Formula	Symmetry	Case	Method	Remark	Isotropic ¹¹⁵In hyperfine coupling a [MHz]	Axial ¹¹⁵In hyperfine coupling b (A∥ = a + 2b) [MHz]
bixbyite In2O3	Ia-3	Ge on In's site next to N on O's site, charge +3, spin 1/2, on the In site with 6 O at a mean 2.19 Å, about C1 symmetry, nucleus: In with 6 O at 2.11 to 2.33 Å, 3.19 Å from the atom with the most spin	DD-PBE0 on HSE06 geometries	the isotropic part lacks core polarization	35.4	5.82
monoclinic InGaZnO4	P2/m	vacant In site (VIn), Ga and Zn ordered in rows, charge 0, spin 1/2, on the In site with 6 O at a mean 2.19 Å, about C1 symmetry, nucleus: In with 6 O at 2.08 to 2.41 Å, 2.41 Å from the atom with the most spin	r2SCAN on HSE06 geometries	the state is in doubt; the isotropic part lacks core polarization	-28.5	-0.93